{"compound": "CaFe2Al9", "space_group": "P6/mmm", "method": "DFT (r2SCAN)", "maximum ρλ over the transport axes [×10⁻¹⁶ Ω m²]": 63.3}
{"compound": "La₇In₃", "space_group": "Immm", "method": "DFT (r2SCAN)", "maximum ρλ over the transport axes [×10⁻¹⁶ Ω m²]": 41.6}
{"compound": "ScCuIn₅", "space_group": "P4/mmm", "method": "DFT (r2SCAN)", "maximum ρλ over the transport axes [×10⁻¹⁶ Ω m²]": 14.4}
{"compound": "Ca₃YPd₄", "space_group": "P4/mmm", "method": "DFT (r2SCAN)", "maximum ρλ over the transport axes [×10⁻¹⁶ Ω m²]": 21.9}
{"compound": "LaZrPd2", "space_group": "P4/mmm", "method": "DFT (r2SCAN)", "maximum ρλ over the transport axes [×10⁻¹⁶ Ω m²]": 15.9}
{"compound": "HfZr2Ni4Ge4", "space_group": "Immm", "method": "DFT (r2SCAN)", "maximum ρλ over the transport axes [×10⁻¹⁶ Ω m²]": 75.7}
{"compound": "YCu₂", "space_group": "P6/mmm", "method": "DFT (r2SCAN)", "maximum ρλ over the transport axes [×10⁻¹⁶ Ω m²]": 14.8}
{"compound": "SrCa₃Ni", "space_group": "P-1", "method": "r2SCAN+rVV10", "maximum ρλ over the transport axes [×10⁻¹⁶ Ω m²]": 34.2, "spin polarization of the current [%]": -1}
{"compound": "Zn₂FeIrO₆", "space_group": "P2₁/c", "method": "r2SCAN+U", "maximum ρλ over the transport axes [×10⁻¹⁶ Ω m²]": 478, "spin polarization of the current [%]": 100}
{"compound": "Y5SiS5", "space_group": "C2/m", "method": "DFT (r2SCAN)", "maximum ρλ over the transport axes [×10⁻¹⁶ Ω m²]": 48.1}
{"compound": "HfNbMn₂", "space_group": "P4/mmm", "method": "DFT (r2SCAN)", "maximum ρλ over the transport axes [×10⁻¹⁶ Ω m²]": 33.5}
{"compound": "PaCo₂SiC", "space_group": "Cmcm", "method": "DFT (r2SCAN)", "maximum ρλ over the transport axes [×10⁻¹⁶ Ω m²]": 31.2}
{"compound": "Sr₂Pd₂Ga₃", "space_group": "C2/m", "method": "DFT (r2SCAN)", "maximum ρλ over the transport axes [×10⁻¹⁶ Ω m²]": 28.2}
{"compound": "Pr₂Ru₃Ge₅", "space_group": "Ibam", "method": "DFT (r2SCAN)", "maximum ρλ over the transport axes [×10⁻¹⁶ Ω m²]": 156}
{"compound": "VRh2Ir", "space_group": "Ama2", "method": "DFT (r2SCAN)", "maximum ρλ over the transport axes [×10⁻¹⁶ Ω m²]": 11.6}
{"compound": "Sc₂ZrSnN", "space_group": "P4/mmm", "method": "DFT (r2SCAN)", "maximum ρλ over the transport axes [×10⁻¹⁶ Ω m²]": 13.7}